crystal; space group; case; method; remark; result
c-BAs; -; Mg interstitial migration, path: the lowest for long-range travel, charge +2; DFT (PBEsol); not checked against measurements; "lowest eigenvalue of the saddle-point elastic dipole tensor relative to the orientation-averaged ground state (positive for lattice expansion) -5.7 eV; intermediate principal component of the activation elastic dipole, saddle point minus orientation-averaged ground state (positive if it expands the crystal) 7.8 eV; largest principal value of the saddle-point elastic dipole tensor relative to the orientationally averaged ground-state dipole tensor (positive for lattice expansion) 7.8 eV"
Cl_O in a-InGaZnO4 (cooling rate 3 K/ps); -; charge +1, as a chloride ion, with Cl bonded to Ga at 2.30 Å, In at 2.49 Å, In at 2.63 Å; DFT (r2SCAN); a learned potential made the glass; "highest harmonic vibrational frequency of the defect atoms (host fixed) 292 1/cm; Bader charge of that Cl -0.61 e"
bare α-Al2O3 (0001) substrate; -; "Ta atom (in C8H24N4Ta; bonded to 4 N, and to O of the surface) of reacted Ta(NMe2)5 (split into C8H24N4Ta (on Al and O) and C2H6N (on Al)), adsorbate coverage of 0.73 per nm²"; r2SCAN ΔSCF on r2SCAN+rVV10 geometries; "not checked against measurements; other products may be lower; less sure for a transition metal in a compound"; initial-state part of the Ta 4f7/2 shift (relative to Ta bonded to 5 N in gaseous Ta(NMe2)5) 2.45 eV
gaseous SnCl3(NEt2)⁺; -; doublet, cation of: trichloro(diethylamido)tin; ωB97X-D3(BJ); the ion is at best metastable; "Sn–Cl distance (center to ligand) 2.254 Å; distance between Sn and N 2.130 Å; smallest ∠(Cl–Sn–Cl) 113 deg; maximum Cl-Sn-Cl angle 116 deg; minimum bond angle θ(Cl–Sn–N) 103 deg; maximum bond angle θ(Cl-Sn-N) 106 deg"
F-terminated Si(111) with one F per top-layer Si atom; -; etch step (*Si)3SiF + H(g) → (*Si)2SiHF + *Si• (H• breaking the Si-Si back bond), 1.15 nm^2 surface supercell; HSE06-D3(BJ)//r2SCAN+rVV10 with a CCSD(T) cluster correction; not checked against measurements; E_ads before reaction (negative = bound) -0.01 eV
SiI3N(CH3)2 adsorbed on Si-terminated TiSi(210) (axes b < c < a); -; -; r2SCAN+rVV10//rev-vdW-DF2; the same calculation in rev-vdW-DF2 missed its lab check on binding energies; "free energy of adsorption with harmonic vibrational contributions at 200 °C and 10 Pa 0.12 eV; free energy of adsorption with harmonic vibrational contributions at 300 °C and 10 Pa 0.42 eV; free energy of adsorption with harmonic vibrational contributions at 400 °C and 10 Pa 0.70 eV"
the gas-phase reaction Ti(OH) → Ti + OH; -; -; ωB97M-V//PBE0-D3(BJ); "not checked against measurements; a ground state's spin is unsure"; "enthalpy of bond dissociation at 298 K 426.8 kJ mol⁻¹; Gibbs energy change on reaction at 298 K and 1 bar 394 kJ mol⁻¹; Gibbs energy change on reaction at 500 K and 1 bar 371 kJ mol⁻¹; Gibbs energy change on reaction at 700 K and 1 bar 349 kJ mol⁻¹"
gas-phase reaction SiMe3(NHEt) → SiHMe3 + HN=CHMe; -; -; transition-state theory on ωB97M-V//PBE0-D3(BJ); not checked against measurements; "log10 of the high-pressure-limit rate constant in s⁻¹ at 200 °C -23.9; log10 of the high-pressure-limit rate constant in s⁻¹ at 300 °C -17.5; log10 of the high-pressure-limit rate constant in s⁻¹ at 400 °C -13.0"
amorphous multicomponent oxide with In, Ga and Zn cations in a mole ratio of 1:1:2; -; "Zn atom (neighbours O at 1.89, 1.95 and 1.96 Å; nearest metal Ga at 2.77 Å; 1.9 Å from the defect) at an O vacancy (charge +1; the missing O was bonded to 1 In, 1 Ga and 2 Zn; nearest metals Ga at 1.9 Å, Zn at 1.9 Å, In at 2.1 Å, Zn at 2.4 Å and In at 3.3 Å)"; DFT (r2SCAN); "a learned potential made the glass; it may ionize in a larger cell; this form is never the stable one in HSE06"; "N_s↑ − N_s↓ in the atom's PAW sphere 0.009 electrons; n_p↑ − n_p↓ within the atomic PAW sphere 0.021 electrons; n_d↑ − n_d↓ in the atom's PAW sphere 0.018 electrons"
gas-phase dissociative ionization e⁻ + BHMe2 → BMe2⁺ + H + 2 e⁻; -; -; CCSD(T)//ωB97X-D3(BJ); not checked against measurements; thermodynamic threshold (T = 0 K) 10.49 eV
hexagonal La2O3; P-3m1; N-vacancy pair (N_O–v_O), most stable configuration of each charge state; DD-r2SCAN; not checked against measurements; "relaxation volume in charge state +1 with the Fermi level at the valence band maximum 3.9 Å3; ΔV_rel (q = +1, E_F = E_C) 4.4 Å3; strain derivative of the defect formation energy, dE_f/dε, for biaxial tension in the (001) plane, q = +1, E_F at the VBM 32 meV/%; strain sensitivity of the defect formation energy under [100] uniaxial tensile stress, signed minimum over orientations (q = +1, Fermi level at VBM) -6 meV/%; formation energy change per unit tensile strain under [100] uniaxial stress, highest value over orientations, q = +1, E_F at the valence band maximum 12 meV/%"
Si-C bond-breaking step in wet etching of low-k SiCOH (modeled by the Si(OSiH3)3-CH3 cluster) by aqueous HF2⁻; -; 3 additional explicit water molecules, 1 M etchant, associative mechanism; ωB97M-V/SMD//B3LYP-D4; this method missed its lab check; "activation free energy at 25 °C (largest rise from the reactants or any earlier minimum) 159.4 kJ mol⁻¹; log10 of the Eyring rate constant per bond (s⁻¹) at 25 °C and 1 M etchant -15.1; log_10 of the per-bond second-order Eyring rate constant (M⁻¹ s⁻¹) at 25 °C in the dilute limit -15.1"
free pair of neutral beryllium and lanthanum atoms; -; spin treatment: unrestricted, state: lowest found; scalar-relativistic r2SCAN; -; "⟨S²⟩ value at R = 0.9 Å 0.76; ⟨S²⟩ value at R = 1 Å 0.76; ⟨S²⟩ value at R = 1.1 Å 0.77; ⟨S²⟩ value at R = 1.2 Å 0.77; ⟨S²⟩ value at R = 1.3 Å 0.77; ⟨S²⟩ value at R = 1.4 Å 0.78"
As1 Nb3 Te3; P6_3/m; r2SCAN-relaxed structure; HSE06 + Boltzmann transport with a constant mean free path; "the same calculation in r2SCAN missed its lab check; so anisotropic that a polycrystal's value can lie far from the mean"; "apparent charge-carrier density from the modulus of the mean Hall constant at 295 K 0.305 ×10²² cm⁻³; carrier Hall mobility normalised to a mean free path of 1 nm at 295 K 3.60 cm² V⁻¹ s⁻¹"
brookite cell of 8 TiO2 units with tin on 5 of its titanium sites; -; P1, one SQS, σ_ij = 0; HSE06 on r2SCAN+rVV10 geometries; "not checked against measurements; the brookite cell's phonons weren't tested"; calculated bandgap energy 4.3 eV
GaN (wurtzite), Sc content 41.7% of cation sites; -; (0001) layer biaxially strained by +3%, one quasi-random Ga28Sc20N48 structure, one polar domain; r2SCAN+rVV10; not checked against measurements; "stiffness tensor element c11 255 GPa; stiffness tensor element c12 130 GPa; stiffness tensor element c13 120 GPa; stiffness tensor element c33 139 GPa; stiffness tensor element c44 95 GPa"
gaseous fluorodimethylaluminium (AlMe2F); -; Al atom (bonded to F and 2 C), one molecule in free space; HSE06 ΔSCF on r2SCAN+rVV10 geometries; "its lab check passed, but lacked some of these elements; its calibration, in a metal, may not carry over"; Al 2p3/2 core ionization energy (vacuum-level reference, calibrated using one measured peak) 80.46 eV
a-InGaO (In:Ga = 1:5); -; "O atom (bonded to 3 Ga; 3.42 Å from the defect) at interstitial H (charge -1; as a hydroxyl; nearest metals Ga at 2.6 Å, Ga at 2.6 Å, Ga at 2.7 Å, Ga at 2.8 Å and Ga at 2.8 Å)"; DFT (r2SCAN); "such values missed their lab check; a learned potential made the glass; metals trap two of the electrons, and in HSE06 such forms are almost never as stable as charge +1; includes a lasting rearrangement of the glass"; "C_Q(¹⁷O) 4.56 MHz; η (EFG) 0.34"
a-SiO2 with 4.1 surface OH sites per nm²; -; "band of the Si-O stretch of O bonded to Hf and Si (mixed with the antisymmetric Hf-O stretch of O bonded to Hf and Si; the 2nd highest in wavenumber of 3 such; one mode per cell) at the reacting site after the step O-H* + (O)2HfCl2* → (O)3HfCl* + HCl (earlier: HfCl4 binds at O-H and loses Cl as HCl, then the grafted group loses Cl as HCl to another O-H), supercell cross-section 1.5 nm²"; r2SCAN+rVV10; "not checked against measurements; one small patch, and a learned potential made the glass; the product may have lower forms"; absolute IR intensity A per cell (E-field perpendicular to the surface) 5.9 km/mol
free pair of neutral titanium and strontium atoms; -; state: lowest found, energy reference: free atoms; scalar-relativistic r2SCAN; "not checked against measurements; r2SCAN's free Ti atom has a configuration that isn't the lowest in CCSD(T)"; potential energy of interaction with the atoms 2.6 Å apart -0.308 eV
gas-phase adduct of NiCl2 with HCl preceding oxidative addition to form NiHCl3; -; total spin 1; ωB97X-D3(BJ); -; "Cl-H bond length (bond that breaks during the reaction) 1.29 Å; Mayer bond order of the Cl–H bond broken in the reaction 0.94; distance between the Ni and Cl atoms that become bonded in the reaction 2.43 Å; MBO of the Ni–Cl bond that forms in the reaction 0.38; distance between the Ni and H atoms that become bonded in the reaction 2.76 Å; MBO of the Ni–H bond that forms in the reaction 0.00"
the aqueous cleavage of the Si-C bond of SiF3-CH3 (a cluster model of a low-k organosilicate) by water (helped by ethylenediamine); -; 3 further explicit waters, etchant at 1 mol/L, associative path; ωB97M-V/C-PCM//B3LYP-D4; "this method missed its lab check; the change with temperature is unreliable"; log10 of the Eyring rate constant per bond (s⁻¹) at 80 °C and 1 M etchant -8.2
clean Co(0001) surface; -; "C atom (in C2H6N; bonded to 3 H and N; one of 2 alike) of the adsorbed product of the step SiMe3* → SiMe2* + Me* (earlier: SiMe3(NMe2) dissociates at its bond to NMe2), adsorbate coverage of 1.19 per nm²"; RPBE ΔSCF on r2SCAN+rVV10 geometries; "its lab check passed, but had no case like this; the product may have lower forms"; carbon 1s electron binding energy below the Fermi level after calibration against a single experimental peak 285.10 eV
L12 TiPd3; Pm-3m; r2SCAN-relaxed structure; r2SCAN + Boltzmann transport with a constant mean free path; not checked against measurements; "transverse ordinary magnetoresistance Δρ/ρ_0 (three-axis mean, B × mean free path = 100 T·nm) 0.73 %; transverse ordinary magnetoresistance Δρ/ρ_0 (three-axis mean, B × mean free path = 1000 T·nm) 37 %; relative resistivity change from orbital motion in a longitudinal magnetic field, averaged over three axes at Bℓ = 100 T nm 0.12 %; relative resistivity change from orbital motion in a longitudinal magnetic field, averaged over three axes at Bℓ = 1000 T nm 0.63 %"